crystal  theory  result
InGaN$_2$(100) [wurtzite (11-20)]/Au$_2$O$_3$(010)  r²SCAN+rVV10 with HSE06 band edges  valence offset (film less substrate) 0.03 eV; conduction offset (film less substrate) -0.88 eV
P63/mmc BaAgP(10-10) on I-42m Cu2CdSnTe4(001)  r²SCAN+rVV10 with HSE06 band edges  valence offset (film less substrate) 0.35 eV; conduction offset (film less substrate) 0.57 eV
cubic GeTe(100) grown on PrOBr(001)  r²SCAN+rVV10  work of separation 0.38 J/m²; shortest distance across 3.21 Å; interface dipole 0.04 eV
DyH$_2$(111) grown on Cu$_{15}$Si$_4$(110)  r²SCAN+rVV10  work of separation 2.25 J/m²; shortest distance across 1.62 Å; contact potential -1.48 eV